Calculations on AsCd2Cl (space group #160) with PBE+D3(BJ) (remark: without LO-TO splitting) yield a maximum zone-center phonon frequency (no LO-TO splitting) of 196 cm-1.